DFT results

Compound	Case	Functional	Remark	Result
baddeleyite-type hafnium(IV) oxide	substitutional Sn on the Hf site, charge +1, spin 1/2, about C1 symmetry, nucleus: Sn with 7 O at 2.03 to 2.33 Å, part of the defect, 2.16 Å from the atom with the most spin	r2SCAN on HSE06 geometries	-	site spin magnetisation (Voronoi-cell integration) -0.006 electrons
am-InGaZnO4	O atom (bonded to 1 In, 1 Ga and 2 Zn; to 2 In, 1 Ga and 1 Zn without the defect; 3.90 Å from the defect) at an O vacancy holding two H (charge +2; as one H on metal and a hydroxyl; the missing O was bonded to 3 In; nearest metals In at 2.0 Å, In at 2.1 Å, In at 2.3 Å, Zn at 3.1 Å and In at 3.2 Å)	r²SCAN	such values missed their lab check; a learned potential made the glass	¹⁷O quadrupolar coupling constant C_Q -3.82 MHz; asymmetry parameter η of the electric field gradient tensor 0.54